Task: estimate the PBEsol on rescaled r²SCAN geometries result for a free-standing 0.96 nm diameter [100] nanowire of Mo3Si [Pm-3n] (24 atoms per repeat, as Mo18Si6, 300 K, current along the wire) (remark: not checked against measurements).
Answer: conductance in the ballistic limit (Fermi energy shifted by -0.2 eV) 7.60 G₀, conductance in the ballistic limit (Fermi energy shifted by -0.1 eV) 7.58 G₀, conductance in the ballistic limit (Fermi energy shifted by +0.1 eV) 6.96 G₀ and conductance in the ballistic limit (Fermi energy shifted by +0.2 eV) 7.09 G₀

Q: What does RPBE on rescaled r²SCAN geometries give for a free-standing [10-10] NW (diameter 0.59 nm) of Ti (titanium) [P6₃/mmc] (longitudinal transport at 300 K, 8 atoms per period) (remark: not checked against measurements; partly reconstructed from the ideal cut)?
A: The Sharvin conductance is 1.13 G₀, the ballistic conductance normalised to cross-sectional area is 0.316 ×10¹⁵ S/m², the specific ballistic conductance (G/A) divided by its bulk value is 0.526, the electrical conductivity normalized to the bulk value for the same constant relaxation time is 0.292 and the majority-spin ballistic conductance fraction G_maj/(G_maj + G_min) is 56 %.

Task: estimate the PBEsol on rescaled r²SCAN geometries result for a free-standing [110] NW (diameter 0.42 nm) of Mo (molybdenum) [Im-3m] (longitudinal transport at 300 K, 4 atoms per period) (remark: not checked against measurements).
Answer: Sharvin conductance 4.01 G₀, ballistic conductance normalised to cross-sectional area 2.25 ×10¹⁵ S/m², specific ballistic conductance (G/A) divided by its bulk value 1.82 and electrical conductivity normalized to the bulk value for the same constant relaxation time 1.54

Q: What does RPBE on rescaled PBEsol geometries give for a free-standing [111] NW (diameter 1.47 nm) of CoAl (cobalt aluminide) [Pm-3m] (74-atom Al₃₇Co₃₇ repeat unit, axial transport at 300 K) (remark: not checked against measurements; functionals differ widely on its moments; the k-mesh may miscount a channel)?
A: The conductance in the ballistic limit (Fermi energy shifted by -0.2 eV) is 10.7 G₀, the conductance in the ballistic limit (Fermi energy shifted by -0.1 eV) is 10.8 G₀, the conductance in the ballistic limit (Fermi energy shifted by +0.1 eV) is 11.3 G₀ and the conductance in the ballistic limit (Fermi energy shifted by +0.2 eV) is 10.8 G₀.

Q: What does r²SCAN give for a free-standing 0.58 nm diameter [2-1-10] nanowire of Pd2Al3 [P-3m1] (7 atoms per repeat, as Al4Pd3, 300 K, current along the wire) (remark: not checked against measurements)?
A: The Sharvin conductance is 3.76 G₀, the ballistic conductance normalised to cross-sectional area is 1.10 ×10¹⁵ S/m², the specific ballistic conductance (G/A) divided by its bulk value is 2.05 and the electrical conductivity normalized to the bulk value for the same constant relaxation time is 1.42.

Q: What does RPBE on rescaled PBEsol geometries give for a free-standing [111] NW (diameter 0.47 nm) of Co (cobalt) [Fm-3m] (longitudinal transport at 300 K, 10 atoms per period) (remark: not checked against measurements; partly reconstructed from the ideal cut; a lower magnetic state may have been missed)?
A: The Sharvin conductance is 2.70 G₀, the ballistic conductance normalised to cross-sectional area is 1.15 ×10¹⁵ S/m², the specific ballistic conductance (G/A) divided by its bulk value is 0.738, the electrical conductivity normalized to the bulk value for the same constant relaxation time is 0.966 and the majority-spin ballistic conductance fraction G_maj/(G_maj + G_min) is 56 %.

Q: What does RPBE on rescaled r²SCAN geometries give for a free-standing 2.03 nm diameter [100] nanowire of TiSi2 [Fddd] (with a the shortest axis and c the longest, 111 atoms per repeat, as Ti37Si74, 300 K, current along the wire) (remark: not checked against measurements)?
A: The conductance in the ballistic limit (Fermi energy shifted by -0.2 eV) is 22.7 G₀, the conductance in the ballistic limit (Fermi energy shifted by -0.1 eV) is 21.5 G₀, the conductance in the ballistic limit (Fermi energy shifted by +0.1 eV) is 20.3 G₀ and the conductance in the ballistic limit (Fermi energy shifted by +0.2 eV) is 18.8 G₀.

Task: estimate the PBEsol on rescaled r²SCAN geometries result for a free-standing [0001] NW (diameter 0.46 nm) of Ta₂N (ditantalum nitride) [P-3m1] (6-atom Ta₄N₂ repeat unit, axial transport at 300 K) (remark: not checked against measurements).
Answer: conductance in the ballistic limit (Fermi energy shifted by -0.2 eV) 1.03 G₀, conductance in the ballistic limit (Fermi energy shifted by -0.1 eV) 1.59 G₀, conductance in the ballistic limit (Fermi energy shifted by +0.1 eV) 1.61 G₀ and conductance in the ballistic limit (Fermi energy shifted by +0.2 eV) 1.97 G₀

Q: What does PBEsol + non-self-consistent spin-orbit coupling on rescaled r²SCAN geometries give for a free-standing 0.87 nm diameter [2-1-10] nanowire of Pd2Si [P-62m] (27 atoms per repeat, as Pd18Si9, 300 K, current along the wire) (remark: not checked against measurements; partly reconstructed from the ideal cut; very sensitive to the Fermi level)?
A: The conductance in the ballistic limit (Fermi energy shifted by -0.2 eV) is 2.45 G₀, the conductance in the ballistic limit (Fermi energy shifted by -0.1 eV) is 1.54 G₀, the conductance in the ballistic limit (Fermi energy shifted by +0.1 eV) is 4.79 G₀ and the conductance in the ballistic limit (Fermi energy shifted by +0.2 eV) is 3.13 G₀.

Q: What does r²SCAN give for a free-standing 0.48 nm diameter [001] nanowire of W2N [I41/amd] (12 atoms per repeat, as W8N4, 300 K, current along the wire) (remark: not checked against measurements; magnetic here, unlike the bulk, perhaps spuriously; functionals differ widely on its moments; another spin state competes; gapped, so only thermal carriers conduct and the value is very unsure)?
A: The Sharvin conductance is 0.0387 G₀, the ballistic conductance normalised to cross-sectional area is 0.0163 ×10¹⁵ S/m², the specific ballistic conductance (G/A) divided by its bulk value is 0.0225 and the electrical conductivity normalized to the bulk value for the same constant relaxation time is 0.0070.

Q: What does r²SCAN on rescaled PBEsol geometries give for a free-standing [110] NW (diameter 0.46 nm) of Ni (nickel) [Fm-3m] (longitudinal transport at 300 K, 4 atoms per period) (remark: not checked against measurements)?
A: The conductance in the ballistic limit (Fermi energy shifted by -0.2 eV) is 3.05 G₀, the conductance in the ballistic limit (Fermi energy shifted by -0.1 eV) is 2.54 G₀, the conductance in the ballistic limit (Fermi energy shifted by +0.1 eV) is 2.87 G₀ and the conductance in the ballistic limit (Fermi energy shifted by +0.2 eV) is 3.01 G₀.

Q: What does r²SCAN give for a free-standing [010] NW (diameter 0.81 nm) of Ni₂Si (dinickel silicide) [Pnma] (18-atom Ni₁₂Si₆ repeat unit, axial transport at 300 K) (remark: not checked against measurements; partly reconstructed from the ideal cut)?
A: The conductance in the ballistic limit (Fermi energy shifted by -0.2 eV) is 4.49 G₀, the conductance in the ballistic limit (Fermi energy shifted by -0.1 eV) is 4.26 G₀, the conductance in the ballistic limit (Fermi energy shifted by +0.1 eV) is 4.53 G₀ and the conductance in the ballistic limit (Fermi energy shifted by +0.2 eV) is 4.09 G₀.

Q: What does RPBE on rescaled r²SCAN geometries give for a free-standing [10-10] NW (diameter 0.74 nm) of Al3 Cu2 [P-3m1] (21-atom Al₁₃Cu₈ repeat unit, axial transport at 300 K) (remark: not checked against measurements; partly reconstructed from the ideal cut)?
A: The conductance in the ballistic limit (Fermi energy shifted by -0.2 eV) is 2.62 G₀, the conductance in the ballistic limit (Fermi energy shifted by -0.1 eV) is 3.75 G₀, the conductance in the ballistic limit (Fermi energy shifted by +0.1 eV) is 2.19 G₀ and the conductance in the ballistic limit (Fermi energy shifted by +0.2 eV) is 2.58 G₀.

Task: estimate the PBEsol on rescaled r²SCAN geometries result for a free-standing [100] NW (diameter 1.48 nm) of CuAl₂ (copper dialuminide) [I4/mcm] (72-atom Al₄₈Cu₂₄ repeat unit, axial transport at 300 K) (remark: not checked against measurements; partly reconstructed from the ideal cut).
Answer: conductance in the ballistic limit (Fermi energy shifted by -0.1 eV) 11.0 G₀

Q: What does RPBE on rescaled r²SCAN geometries give for a free-standing 1.05 nm diameter [010] nanowire of IrSi [Pnma] (20 atoms per repeat, as Ir10Si10, 300 K, current along the wire) (remark: not checked against measurements; functionals differ widely on its moments; its moments gain little, and may vanish with more k-points)?
A: The conductance in the ballistic limit (Fermi energy shifted by -0.2 eV) is 4.69 G₀, the conductance in the ballistic limit (Fermi energy shifted by -0.1 eV) is 4.39 G₀, the conductance in the ballistic limit (Fermi energy shifted by +0.1 eV) is 6.21 G₀ and the conductance in the ballistic limit (Fermi energy shifted by +0.2 eV) is 7.29 G₀.

Q: What does RPBE on rescaled r²SCAN geometries give for a free-standing [2-1-10] NW (diameter 0.59 nm) of NbSi₂ (niobium disilicide) [P6₂22] (9-atom Nb₃Si₆ repeat unit, axial transport at 300 K) (remark: not checked against measurements; partly reconstructed from the ideal cut; functionals differ widely on its moments)?
A: The Sharvin conductance is 2.78 G₀, the ballistic conductance normalised to cross-sectional area is 0.774 ×10¹⁵ S/m², the specific ballistic conductance (G/A) divided by its bulk value is 2.19 and the electrical conductivity normalized to the bulk value for the same constant relaxation time is 1.88.

Q: What does PBEsol on rescaled r²SCAN geometries give for a free-standing [110] NW (diameter 1.07 nm) of ZrN (zirconium nitride) [Fm-3m] (24-atom Zr₁₂N₁₂ repeat unit, axial transport at 300 K) (remark: not checked against measurements; another spin state competes)?
A: The conductance in the ballistic limit (Fermi energy shifted by -0.2 eV) is 4.72 G₀, the conductance in the ballistic limit (Fermi energy shifted by -0.1 eV) is 5.79 G₀, the conductance in the ballistic limit (Fermi energy shifted by +0.1 eV) is 4.94 G₀ and the conductance in the ballistic limit (Fermi energy shifted by +0.2 eV) is 4.80 G₀.

Task: estimate the RPBE on rescaled r²SCAN geometries result for a free-standing [111] NW (diameter 2.41 nm) of Al (aluminum) [Fm-3m] (longitudinal transport at 300 K, 199 atoms per period) (remark: not checked against measurements; the k-mesh may miscount a channel).
Answer: Sharvin conductance 39.1 G₀, ballistic conductance normalised to cross-sectional area 0.639 ×10¹⁵ S/m², specific ballistic conductance (G/A) divided by its bulk value 0.438 and electrical conductivity normalized to the bulk value for the same constant relaxation time 0.268

Q: What does PBEsol + non-self-consistent spin-orbit coupling on rescaled r²SCAN geometries give for a free-standing [100] NW (diameter 0.44 nm) of HfN (hafnium nitride) [Fm-3m] (6-atom Hf₃N₃ repeat unit, axial transport at 300 K) (remark: not checked against measurements; run without spin, though it may be magnetic)?
A: The Sharvin conductance is 1.37 G₀, the ballistic conductance normalised to cross-sectional area is 0.704 ×10¹⁵ S/m², the specific ballistic conductance (G/A) divided by its bulk value is 0.671 and the electrical conductivity normalized to the bulk value for the same constant relaxation time is 0.335.

Task: estimate the PBEsol on rescaled r²SCAN geometries result for a free-standing [2-1-10] NW (diameter 0.74 nm) of Re (rhenium) [P6₃/mmc] (longitudinal transport at 300 K, 8 atoms per period) (remark: not checked against measurements; partly reconstructed from the ideal cut).
Answer: conductance in the ballistic limit (Fermi energy shifted by -0.2 eV) 7.33 G₀, conductance in the ballistic limit (Fermi energy shifted by -0.1 eV) 6.62 G₀, conductance in the ballistic limit (Fermi energy shifted by +0.1 eV) 7.14 G₀ and conductance in the ballistic limit (Fermi energy shifted by +0.2 eV) 7.57 G₀

Task: estimate the RPBE on rescaled r²SCAN geometries result for a free-standing [001] NW (diameter 0.59 nm) of ZrSi₂ (zirconium disilicide) [Cmcm] (6-atom Zr₂Si₄ repeat unit, axial transport at 300 K) (remark: not checked against measurements).
Answer: conductance in the ballistic limit (Fermi energy shifted by -0.2 eV) 2.97 G₀, conductance in the ballistic limit (Fermi energy shifted by -0.1 eV) 3.11 G₀, conductance in the ballistic limit (Fermi energy shifted by +0.1 eV) 2.69 G₀ and conductance in the ballistic limit (Fermi energy shifted by +0.2 eV) 2.95 G₀